Simulation summary

When ZnF* on Pt(111) is calculated with rev-vdW-DF2, the shortest Zn–Pt bond length between adsorbate and surface is 2.59 Å and the d_Zn–F of the adsorbed species is 1.76 Å.